Computed values

Within r2SCAN meta-GGA, substitutional hafnium on the zirconium site (site 3 of 5) in ScZr12Zn3 [P4/mmm] (1 out of 24) is found to have a substitutional energy of 0.1 eV.